Computed values

According to DFT (r2SCAN), ScNbSi [P4/nmm] (remark: the magnetic order is undecided) has a max. atomic moment of 0.25 μ_B, a magnetization of 0.12 T, a modulus of the electron spin polarization P(E$_F$) of 16 % and an energy advantage of parallel spin alignment over the best alternative arrangement of 3 meV per magnetic atom.
At the hybrid DFT (HSE06) level, AgGePH$_3$Br$_3$ [Pc] shows a magnetization M of 0.00 μB/atom.